At the optB88-vdW//rev-vdW-DF2 level, Al(N(CH3)2)(CH3) adsorbed on Al-terminated D0₂₃-ZrAl3(110) (remark: the same calculation in rev-vdW-DF2 missed its lab check) shows a formation energy (against Al(s), CH4(g), NH3(g) and H2(g)) of 0.31 eV.